Computed values

According to r2SCAN ΔSCF on r2SCAN+rVV10 geometries, an O atom (in a molecule with no bond to the surface; bonded to B and C; accepting an H bond from O; one of 3 alike) of intact adsorbed B(OMe)3 on (101) surface of α-cristobalite SiO2 with a single-silanol density of 4.9 nm⁻² (surface concentration Γ = 0.61 nm⁻²) (remark: not checked against measurements) has a core-level O 1s binding-energy shift (relative to O bonded to B and C in gaseous B(OMe)3) of 0.71 eV, an initial-state part of the O 1s shift (relative to O bonded to B and C in gaseous B(OMe)3) of 1.52 eV and a final-state (screening) part of the O 1s shift (relative to O bonded to B and C in gaseous B(OMe)3) of -0.81 eV.
At the DFT (r2SCAN) level, Ag_Nb substitutional defect in amorphous Ni60Nb40 (arithmetic mean over sites) (remark: this method missed its lab check; a learned potential made the glass; only 2 sites gave a value; sites were chosen for an easy hop of the host's atom) shows an activation energy of the vacancy hop relative to Nb's own (barrier difference less binding) of -0.05 eV.
At the DFT (r2SCAN) level, H diffusion along the coincidence interface of Ir(111) with TiN(001) (16:11 supercell match, relative rotation 4.3°, with the strain (3.6% and 0.3%) applied to TiN) (remark: this method missed its lab check; an idealized interface) shows an energy of the substitutional H above the most stable state of H there of 0.79 eV and an energy of the interstitial H above the most stable state of H there of 0.00 eV.
At the harmonic transition-state theory on rev-vdW-DF2 level, dissociation of adsorbed SiCl4 into adsorbed SiCl3 and adsorbed Cl on Ni-terminated δ-Ni2Si(100), axes ordered b < a < c, at a PF3 precoverage of 2.9 nm⁻² (in-plane cell area 1.05 nm²) (remark: this method missed its lab check on clean surfaces' barriers; the layer rearranges into a higher form than its reference, and a lower one may exist; the saddle is mainly another motion than the bond's breaking) shows a log10 of the forward rate constant in s⁻¹ (200 °C) of 7.1, a log10 of the forward rate constant in s⁻¹ (300 °C) of 8.0, a log10 of the forward rate constant in s⁻¹ (400 °C) of 8.6 and a log10 of the backward rate constant in s⁻¹ (300 °C, per site at unit coverages) of -2.3.
According to DFT (r2SCAN), vacancy-mediated lithium diffusion in ScAl intermetallic [Pm-3m] (Al-site species + V_Al pair, chemical-potential range cut off by elemental precipitation or spontaneous vacancies, stability against other compounds not imposed) (remark: this method missed its lab check; the whole cell distorts, so it may depend on the cell's size; an upper bound; diffusion in real samples may be far faster) has an activation energy of diffusion with equilibrium vacancies (Sc-rich) of 3.43 eV and an activation energy of diffusion with equilibrium vacancies (Al-rich) of 4.42 eV.
According to DFT (r2SCAN), Co_{Zr} in ZrO2 (zirconium oxide) [P4_2/nmc] (remark: this charge state isn't settled) has a distance from the Co atom to its nearest neighbour, O (charge +3) of 1.74 Å, a displacement of the Co atom from the lattice site (charge +3) of 0.66 Å, a distance from the Co atom to its nearest neighbour, O (charge -4) of 1.91 Å, a displacement of the Co atom from the lattice site (charge -4) of 1.28 Å, a distance from the Co atom to its nearest neighbour, O (charge -5) of 1.85 Å and a displacement of the Co atom from the lattice site (charge -5) of 1.49 Å.
At the HSE06 on r2SCAN+rVV10 geometries level, Gd-doped polar orthorhombic HfO2 (Pca2₁) with Gd on 6.25% of cation sites and charge-compensating vacancies on 1.56% of O sites ((001) film, ε_xx = ε_yy = -1%, single SQS cell (Hf30Gd2O63), lowest unconstrained switching pathway found, 32 f.u. switched) (remark: not checked against measurements; the path passes a structure below both polar states) shows a switching barrier of 33.2 meV per formula unit.
At the optB88-vdW//rev-vdW-DF2 level, the reaction Rh(hfac)(CO)2* → Rh(CO)2* + hfac* on Rh(211) precovered with 11.2 B per nm² (1.78 nm² cell, hfac: hexafluoroacetylacetonate) (remark: the same calculation in rev-vdW-DF2 missed its lab check on clean surfaces' barriers; the surface itself rearranges; DFT didn't follow the whole path) shows an activation barrier from the adsorbed reactant of 0.81 eV and an energy of the transition state relative to the gas-phase reactant of -2.45 eV.
According to hybrid DFT (HSE06), Si on Hf's site next to Si on Hf's site in HfO2 [Pca21] (charge +1, spin 1/2, about C1 symmetry, nucleus: Hf with 7 O at 2.09 to 2.26 Å, 3.71 Å from the atom with the most spin) (remark: a lower, rearranged state exists; the electron may be partly the host's own) has a net spin on the atom (in its Voronoi cell) of 0.000 electrons and a net d spin on the atom (in its PAW sphere) of -0.001 electrons.
At the DFT-PBEsol level, α-In2Se3-type monolayer Ga2Se2Te (Se-Ga-Te-Ga-Se, bottom to top) (in a form with sixfold metals and the middle anion off-centre, on the polar form's lattice) (remark: not checked against measurements; rough, as the gap is nearly or fully closed; the gap closes away from the polar form, so it's sensitive to the k-mesh; the polar form is unstable) shows an energy relative to the polar form of 3.75 meV per 5-atom cell.
According to DFT (r2SCAN), an O atom (bonded to 4 In; 3.20 Å from the defect) at interstitial H (charge +1; as a hydroxyl; nearest metals Ga at 2.6 Å, In at 2.7 Å, In at 2.8 Å, In at 2.8 Å and Ga at 3.1 Å) in amorphous ternary oxide containing indium and gallium in a mole ratio of 2 to 1 (remark: not checked against measurements; a learned potential made the glass; without the cell's charged background, about 0.2 eV higher per unit of positive charge; with the core hole its sign may differ) has an initial-state O 1s binding-energy shift (relative to its element's mean in the defect-free film) of 0.04 eV and an initial-state O 1s binding-energy shift (relative to the same atom without the defect) of 0.08 eV.
At the DFT (r2SCAN) level, the 21 O atoms (those within 4 Å of the defect) at an O vacancy with one H 4.0 Å away (charge -1; as H on metal; the missing O was bonded to 2 In and 2 Zn; the metals nearest to the vacant site are Ga at 1.6 Å, In at 1.6 Å, Zn at 2.1 Å, Ga at 3.2 Å and Zn at 3.4 Å) in amorphous 3:1:1 indium-gallium-zinc oxide (remark: not checked against measurements; a learned potential made the glass; it may ionize in a larger cell; metals trap two of the electrons, and in HSE06 such forms are almost never as stable as charge +1; without the cell's charged background, about 0.2 eV higher per unit of positive charge) shows a mean initial-state O 1s binding-energy shift (relative to the same atoms without the defect) of -0.18 eV.
According to rev-vdW-DF2, the band of the In-O stretch of O bonded to In and Mo (mixed with the Mo-Cl stretch of Cl bonded to Mo; one mode per cell) at the reacting site after the step O-H* + MoO2Cl2 → O-MoO2Cl* + HCl on bixbyite In2O3(111) hydroxylated to 3.4 bridging OH groups per nm² (in-plane cell area of 1.8 nm²) (remark: the product may have lower forms) has a mean length of the stretching bonds of 2.346 Å.
At the r2SCAN+rVV10 level, a ZrSSe (S-Zr-Se from the bottom) on SnSe2 bilayer in AbC BcA stacking (sites labeled bottom to top, uppercase for anions and lowercase for cations, strained to the same lattice parameter) (remark: not checked against measurements) shows a valence band maximum relative to the vacuum above (at 0.24 of the way from Γ to M) of -6.286 eV, a share of the valence band maximum on layer 1 from the bottom of 99 %, a share of the valence band maximum on layer 2 from the bottom of 1 %, a conduction band minimum relative to the vacuum above (at M) of -5.358 eV, a share of the conduction band minimum on layer 1 from the bottom of 58 % and a share of the conduction band minimum on layer 2 from the bottom of 42 %.
According to HSE06 on r2SCAN geometries, a Ga atom (bonded to 4 O; 2.07 Å from the defect) at an O vacancy holding one H (charge +1; as H on metal; the missing O was bonded to 2 Ga and 1 Zn; nearest metals Ga at 1.5 Å, Ga at 2.1 Å, Zn at 2.3 Å, Ga at 3.3 Å and Ga at 3.4 Å) in amorphous Ga-Zn oxide (Ga:Zn = 1:1) (remark: such values missed their lab check; a learned potential made the glass) has a quadrupole coupling C_Q of ⁷¹Ga of 20.9 MHz.
At the PBE0-D3(BJ)//ωB97X-D3(BJ) level, the gas-phase formation of MoH(O)2Br and GeH3Br from MoO2Br2 and GeH4 via ligand exchange (remark: not checked against measurements) shows a reaction enthalpy at 298 K of 62.5 kJ/mol.